1. adsorbate-free Mo (110) facet, surface Mo atom (bonded to 10 Mo, and to Co of the adsorbate; 0.1 Å above the adsorbate-free surface's top heavy atom) beside intact adsorbed CoCp2, θ = 0.89 nm⁻²: r2SCAN on r2SCAN+rVV10 geometries (remark: partly dissociated, with a bond stretched by over 18%) Bader charge of Mo (ground state) 0.17 e, Bader charge of Mo (with the core hole, counting its charge) -0.29 e